* Sc8AsP3S4 (space group R-3m): r2SCAN D_calc 3.677 g/cm3, average nearest-neighbor distance 2.627 Å, unit cell dimension a 7.475 Å, lattice parameter c 18.36 Å, mean distance between the sulfur site and the 6 closest atoms 2.672 Å
* Mn2CrSe4 (space group P-42m): rev-vdW-DF2 (remark: doubtful: the run may have ended in a false, metastable or unconverged electronic or spin state) D_calc 4.733 g/cm3, average nearest-neighbor distance 2.355 Å, unit cell dimension a 5.532 Å, lattice parameter c 5.476 Å, mean distance between the manganese site and the 4 closest atoms 2.434 Å